DFT results

Within PBEsol, monoclinic AuCuO in P21/m ((100) plane strained biaxially by +1%, remaining dimensions unchanged) is found to have a mean in-plane stress σ∥ (positive = tensile) of 2.331 GPa. TiMo2TaSi4 in Pmm2 (-1.2% biaxial strain in the (100) plane) was studied in r²SCAN, where its mean in-plane stress σ∥ (positive = tensile) equals -3.954 GPa. Within PBEsol, hexagonal CsSrCO3F in P-6m2 ((11-20) plane strained biaxially by -3%, remaining dimensions unchanged) is found to have a mean in-plane stress σ∥ (positive = tensile) of -4.219 GPa. monoclinic Cd3HgSe4 in Pm ((100) plane strained biaxially by -3.6%, remaining dimensions unchanged) was studied in r²SCAN, where its mean in-plane stress σ∥ (positive = tensile) equals -4.811 GPa. Within r²SCAN, orthorhombic HfCoGe in Pnma ((001) plane strained biaxially by +2.4%, remaining dimensions unchanged) is found to have a mean in-plane stress σ∥ (positive = tensile) of 8.256 GPa. Within r²SCAN, monoclinic LiAs3O8 in C2/m (+3% biaxial strain parallel to (001)) is found to have a mean in-plane stress σ∥ (positive = tensile) of 7.181 GPa. Cd5Hg2STe6 in Cm (+2.4% biaxial strain in the (001) plane, other dimensions held) was studied in r²SCAN, where its mean in-plane stress σ∥ (positive = tensile) equals 2.033 GPa. trigonal Hf3TiC2S2 in P-3m1 ((0001) plane strained biaxially by +2.4%, remaining dimensions unchanged) was studied in r²SCAN, where its mean in-plane stress σ∥ (positive = tensile) equals 9.391 GPa. tetragonal Y3ZrRh4 in P4/mmm (+1% biaxial strain parallel to (001)) was studied in r²SCAN, where its mean in-plane stress σ∥ (positive = tensile) equals 2.084 GPa. Within r²SCAN, orthorhombic NiZn2O4 in Imma ((010) plane strained biaxially by -2.25%, remaining dimensions unchanged) is found to have a mean in-plane stress σ∥ (positive = tensile) of -10.28 GPa. orthorhombic VMnIrRh in Pmmm (+3% biaxial strain parallel to (001)) was studied in r²SCAN (remark: doubtful), where its mean in-plane stress σ∥ (positive = tensile) equals 7.604 GPa. tetragonal Sr2Zn3Ga4Si in P-4m2 (+0.8% biaxial strain parallel to (001)) was studied in PBEsol, where its mean in-plane stress σ∥ (positive = tensile) equals 0.716 GPa. Within PBEsol, monoclinic Sn2Sb2Te3S2 in Cm (-1.5% biaxial strain parallel to (100)) is found to have a mean in-plane stress σ∥ (positive = tensile) of -1.641 GPa. trigonal Rh5Co in P-3m1 (+0.5% biaxial strain parallel to (0001)) was studied in PBEsol, where its mean in-plane stress σ∥ (positive = tensile) equals 3.076 GPa. Within PBEsol, BaCu2O2 in I41/amd (+3% biaxial strain in the (110) plane, other dimensions held) is found to have a mean in-plane stress σ∥ (positive = tensile) of 4.880 GPa. L10 CoPt in P4/mmm (-2.25% biaxial strain parallel to (001)) was studied in HSE03, where its mean in-plane stress σ∥ (positive = tensile) equals -3.299 GPa. SiGe3N4O2 in P1 (+1.5% biaxial strain in the (001) plane) was studied in r²SCAN, where its mean in-plane stress σ∥ (positive = tensile) equals 3.577 GPa. Within PBEsol, monoclinic La4Pt2Pd2As3P in C2 (+2% biaxial strain parallel to (001)) is found to have a mean in-plane stress σ∥ (positive = tensile) of 4.792 GPa. tetragonal Sb2InSn in P4/mmm ((001) plane strained biaxially by -3%, remaining dimensions unchanged) was studied in r²SCAN+D3(BJ), where its mean in-plane stress σ∥ (positive = tensile) equals -6.047 GPa. tetragonal FePt2Zn in P4/mmm ((001) plane strained biaxially by +2.4%, remaining dimensions unchanged) was studied in SOGGA, where its mean in-plane stress σ∥ (positive = tensile) equals 10.42 GPa. monoclinic ScO2 in C2/m (-2.4% biaxial strain parallel to (001)) was studied in r²SCAN, where its mean in-plane stress σ∥ (positive = tensile) equals -8.523 GPa. Within r²SCAN, Sc2ZnSb4 in P-4m2 (-0.8% biaxial strain in the (001) plane) is found to have a mean in-plane stress σ∥ (positive = tensile) of -1.086 GPa. tetragonal CoSn4 in P4/nbm ((001) plane strained biaxially by +1%, remaining dimensions unchanged) was studied in HSE06, where its mean in-plane stress σ∥ (positive = tensile) equals 2.033 GPa. cubic Au3Cu in Pm-3m (+2% biaxial strain parallel to (111)) was studied in PBEsol, where its mean in-plane stress σ∥ (positive = tensile) equals 3.366 GPa.